At the r2SCAN+rVV10 level, the reaction Si-H + CH3OH → Si-OCH3 + H2 of one molecule with one Si-H bond in non-crystalline SiCN hydrogenated to 39 at.% H (cell formula Si36N22C28H54) (at one 1.5 Å bond picked as typical, with the attacked Si bonded to 1 H, 1 N and 2 C, and the leaving H to 1 Si, in the product) (remark: the glass is a bond-switching model) shows a q_Bader(attacked Si) of 2.92 e and a q_Bader(O of the molecule) of -1.40 e.